homogeneous gas reaction in which CuCl oxidatively adds N₂H₄ to afford Cu(NH₂)₂Cl by transition-state theory with Eckart tunneling on ωB97M-V//ωB97X-D3(BJ) (remark: this method missed its lab check on rates; spin-contaminated; may be far slower at low pressure; the pair may be trapped as a complex) -> log10 of the rate constant in cm³ molecule⁻¹ s⁻¹ (100 °C, high-pressure limit) -16.5, log10 of the rate constant in cm³ molecule⁻¹ s⁻¹ (200 °C, high-pressure limit) -15.9, log10 of the rate constant in cm³ molecule⁻¹ s⁻¹ (300 °C, high-pressure limit) -15.4, log10 of the rate constant in cm³ molecule⁻¹ s⁻¹ (400 °C, high-pressure limit) -15.0
gas-phase oxygen atom transfer reaction MoO₃ + CO → MoO₂ + CO₂ by transition-state theory with Eckart tunneling on ωB97M-V//ωB97X-D3(BJ) (remark: this method missed its lab check on rates; in ωB97M-V at 300 °C it's limited by the products' separation, so only an upper bound; part of the path wasn't followed, so the barrier may be higher; needs a change of spin, so may be far slower; overstated, as the saddle lies below the reactants; the pair may be trapped as a complex) -> log10 of the rate constant in cm³ molecule⁻¹ s⁻¹ (100 °C, singlet path, high-pressure limit) -12.2, log10 of the rate constant in cm³ molecule⁻¹ s⁻¹ (200 °C, singlet path, high-pressure limit) -11.5, log10 of the rate constant in cm³ molecule⁻¹ s⁻¹ (300 °C, singlet path, high-pressure limit) -11.0, log10 of the rate constant in cm³ molecule⁻¹ s⁻¹ (400 °C, singlet path, high-pressure limit) -10.8
ligand redistribution PtCl₂(CO)₂(g) + Zn(C₂H₅)₂(g) → Pt(C₂H₅)Cl(CO)₂(g) + Zn(C₂H₅)Cl(g) by transition-state theory with Eckart tunneling on r2SCAN-D4//ωB97X-D3(BJ) (remark: not checked against measurements) -> log10 of the rate constant in cm³ molecule⁻¹ s⁻¹ (100 °C, high-pressure limit) -17.8, log10 of the rate constant in cm³ molecule⁻¹ s⁻¹ (200 °C, high-pressure limit) -17.4, log10 of the rate constant in cm³ molecule⁻¹ s⁻¹ (300 °C, high-pressure limit) -17.1, log10 of the rate constant in cm³ molecule⁻¹ s⁻¹ (400 °C, high-pressure limit) -16.9
gas-phase protolysis Si(CH3)3(N(CH3)2) + N2H4 → Si(CH3)3(NHNH2) + HN(CH3)2 by transition-state theory with Eckart tunneling on PBE0-D3(BJ)//ωB97X-D3(BJ) (remark: the same calculation in ωB97M-V missed its lab check on rates) -> log10 of the rate constant in cm³ molecule⁻¹ s⁻¹ (100 °C, high-pressure limit) -32.0, log10 of the rate constant in cm³ molecule⁻¹ s⁻¹ (200 °C, high-pressure limit) -28.5, log10 of the rate constant in cm³ molecule⁻¹ s⁻¹ (300 °C, high-pressure limit) -26.2, log10 of the rate constant in cm³ molecule⁻¹ s⁻¹ (400 °C, high-pressure limit) -24.5
the gas-phase oxygen transfer MoO2I2 + CO → MoOI2 + CO2 by transition-state theory with Eckart tunneling on ωB97M-V//ωB97X-D3(BJ) (remark: this method missed its lab check on rates; needs a change of spin, so may be far slower) -> log10 of the rate constant in cm³ molecule⁻¹ s⁻¹ (100 °C, singlet path, high-pressure limit) -31.8, log10 of the rate constant in cm³ molecule⁻¹ s⁻¹ (200 °C, singlet path, high-pressure limit) -27.9, log10 of the rate constant in cm³ molecule⁻¹ s⁻¹ (300 °C, singlet path, high-pressure limit) -25.4, log10 of the rate constant in cm³ molecule⁻¹ s⁻¹ (400 °C, singlet path, high-pressure limit) -23.6
gas-phase reaction Hf(N(CH3)2)3Cp + SiH3OH → Hf(N(CH3)2)3(OSiH3) + CpH, second reactant: a molecular model of a lone silanol, in its smallest model; surface modeled: silica by transition-state theory with Eckart tunneling on PBE0-D3(BJ)//ωB97X-D3(BJ) (remark: not checked against measurements) -> log10 of the rate constant in cm³ molecule⁻¹ s⁻¹ (100 °C, high-pressure limit) -20.7, log10 of the rate constant in cm³ molecule⁻¹ s⁻¹ (200 °C, high-pressure limit) -19.7, log10 of the rate constant in cm³ molecule⁻¹ s⁻¹ (300 °C, high-pressure limit) -18.9, log10 of the rate constant in cm³ molecule⁻¹ s⁻¹ (400 °C, high-pressure limit) -18.3
gas-phase silylation reaction BBr₃ + Si₂H₆ → BBr₂SiH₃ + SiH₃Br by transition-state theory with Eckart tunneling on ωB97M-V//ωB97X-D3(BJ) (remark: not checked against measurements) -> log10 of the rate constant in cm³ molecule⁻¹ s⁻¹ (100 °C, high-pressure limit) -33.7, log10 of the rate constant in cm³ molecule⁻¹ s⁻¹ (200 °C, high-pressure limit) -29.8, log10 of the rate constant in cm³ molecule⁻¹ s⁻¹ (300 °C, high-pressure limit) -27.1, log10 of the rate constant in cm³ molecule⁻¹ s⁻¹ (400 °C, high-pressure limit) -25.3
gas-phase abstraction Ru(cymene)(chd) + H → Ru(cyclo[CH2CHCHCHCHCH])(cymene) + H2, chd: 1,3-cyclohexadiene, cymene: p-cymene by transition-state theory with Eckart tunneling on r2SCAN-D4//ωB97X-D3(BJ) (remark: not checked against measurements) -> log10 of the rate constant in cm³ molecule⁻¹ s⁻¹ (100 °C, high-pressure limit) -9.3, log10 of the rate constant in cm³ molecule⁻¹ s⁻¹ (200 °C, high-pressure limit) -9.6, log10 of the rate constant in cm³ molecule⁻¹ s⁻¹ (300 °C, high-pressure limit) -9.7, log10 of the rate constant in cm³ molecule⁻¹ s⁻¹ (400 °C, high-pressure limit) -9.8
ligand redistribution WOCl₄(g) + Al(CH₃)₃(g) → WO(CH₃)Cl₃(g) + Al(CH₃)₂Cl(g) by transition-state theory with Eckart tunneling on PW6B95-D3(BJ)//ωB97X-D3(BJ) (remark: not checked against measurements; overstated, as the saddle lies below the reactants) -> log10 of the rate constant in cm³ molecule⁻¹ s⁻¹ (100 °C, high-pressure limit) -11.1, log10 of the rate constant in cm³ molecule⁻¹ s⁻¹ (200 °C, high-pressure limit) -12.0, log10 of the rate constant in cm³ molecule⁻¹ s⁻¹ (300 °C, high-pressure limit) -12.5, log10 of the rate constant in cm³ molecule⁻¹ s⁻¹ (400 °C, high-pressure limit) -12.8
gas-phase silylation reaction VOCl₃ + SiH₄ → VO(SiH₃)Cl₂ + HCl by transition-state theory with Eckart tunneling on CCSD(T)//ωB97X-D3(BJ) (remark: not checked against measurements; its basis overbinds saddles with such heavy atoms, so the barrier is probably too low) -> log10 of the rate constant in cm³ molecule⁻¹ s⁻¹ (100 °C, high-pressure limit) -34.7, log10 of the rate constant in cm³ molecule⁻¹ s⁻¹ (200 °C, high-pressure limit) -30.0, log10 of the rate constant in cm³ molecule⁻¹ s⁻¹ (300 °C, high-pressure limit) -26.9, log10 of the rate constant in cm³ molecule⁻¹ s⁻¹ (400 °C, high-pressure limit) -24.7
gas-phase oxidative addition Ru(C2H5)Cp(CO) + NH3 → RuH(C2H5)(NH2)Cp(CO) by transition-state theory with Eckart tunneling on r2SCAN-D4//ωB97X-D3(BJ) (remark: the same calculation in ωB97M-V missed its lab check on rates; may be far slower at low pressure) -> log10 of the rate constant in cm³ molecule⁻¹ s⁻¹ (100 °C, high-pressure limit) -24.8, log10 of the rate constant in cm³ molecule⁻¹ s⁻¹ (200 °C, high-pressure limit) -22.4, log10 of the rate constant in cm³ molecule⁻¹ s⁻¹ (300 °C, high-pressure limit) -20.8, log10 of the rate constant in cm³ molecule⁻¹ s⁻¹ (400 °C, high-pressure limit) -19.6
the gas-phase silylation Ru(CH3)Cp(CO)2 + Si2H6 → Ru(SiH3)Cp(CO)2 + SiH3CH3 by transition-state theory with Eckart tunneling on PBE0-D3(BJ)//ωB97X-D3(BJ) (remark: not checked against measurements; part of the path wasn't followed, so the barrier may be higher) -> log10 of the rate constant in cm³ molecule⁻¹ s⁻¹ (100 °C, high-pressure limit) -35.0, log10 of the rate constant in cm³ molecule⁻¹ s⁻¹ (200 °C, high-pressure limit) -30.8, log10 of the rate constant in cm³ molecule⁻¹ s⁻¹ (300 °C, high-pressure limit) -28.1, log10 of the rate constant in cm³ molecule⁻¹ s⁻¹ (400 °C, high-pressure limit) -26.1
ligand redistribution Pt(CH₂CHCH₂)₂(g) + AlCl₃(g) → Pt(CH₂CHCH₂)Cl(g) + Al(CH₂CHCH₂)Cl₂(g) by transition-state theory with Eckart tunneling on ωB97M-V//ωB97X-D3(BJ) (remark: not checked against measurements; in ωB97M-V at 300 °C it's limited by the products' separation, so only an upper bound; overstated, as the saddle lies below the reactants) -> log10 of the rate constant in cm³ molecule⁻¹ s⁻¹ (100 °C, high-pressure limit) -23.7, log10 of the rate constant in cm³ molecule⁻¹ s⁻¹ (200 °C, high-pressure limit) -20.3, log10 of the rate constant in cm³ molecule⁻¹ s⁻¹ (300 °C, high-pressure limit) -18.1, log10 of the rate constant in cm³ molecule⁻¹ s⁻¹ (400 °C, high-pressure limit) -16.5
gas-phase reaction MoCl5 + Si(NH2)(OSiH3)3 → Mo(NH2)Cl4 + SiCl(OSiH3)3, second reactant: a molecular model of an amino group on oxide; surface modeled: silicon oxynitride by transition-state theory with Eckart tunneling on PBE0-D3(BJ)//ωB97X-D3(BJ) (remark: not checked against measurements; overstated, as the saddle lies below the reactants) -> log10 of the rate constant in cm³ molecule⁻¹ s⁻¹ (100 °C, high-pressure limit) -18.2, log10 of the rate constant in cm³ molecule⁻¹ s⁻¹ (200 °C, high-pressure limit) -18.0, log10 of the rate constant in cm³ molecule⁻¹ s⁻¹ (300 °C, high-pressure limit) -17.9, log10 of the rate constant in cm³ molecule⁻¹ s⁻¹ (400 °C, high-pressure limit) -17.8
reaction of WCl₅ with HCOOH to form W(HCOO)Cl₄ and HCl in the gas phase by transition-state theory with Eckart tunneling on PBE0-D3(BJ)//ωB97X-D3(BJ) (remark: the same calculation in ωB97M-V missed its lab check on rates; strong spin-orbit coupling is left out) -> log10 of the rate constant in cm³ molecule⁻¹ s⁻¹ (100 °C, high-pressure limit) -15.6, log10 of the rate constant in cm³ molecule⁻¹ s⁻¹ (200 °C, high-pressure limit) -15.2, log10 of the rate constant in cm³ molecule⁻¹ s⁻¹ (300 °C, high-pressure limit) -14.8, log10 of the rate constant in cm³ molecule⁻¹ s⁻¹ (400 °C, high-pressure limit) -14.6
gas-phase reaction Si(CH3)3(N(CH3)2) + cyclo[NHSiH2NHSiH2] → Si(CH3)3(NHSiH2NHSiH2N(CH3)2), second reactant: a molecular model of a silazane ring of two Si; surface modeled: silicon nitride by transition-state theory with Eckart tunneling on ωB97M-V//ωB97X-D3(BJ) (remark: not checked against measurements; a structure keeps a stray imaginary mode) -> log10 of the rate constant in cm³ molecule⁻¹ s⁻¹ (100 °C, high-pressure limit) -24.0, log10 of the rate constant in cm³ molecule⁻¹ s⁻¹ (200 °C, high-pressure limit) -22.6, log10 of the rate constant in cm³ molecule⁻¹ s⁻¹ (300 °C, high-pressure limit) -21.6, log10 of the rate constant in cm³ molecule⁻¹ s⁻¹ (400 °C, high-pressure limit) -20.9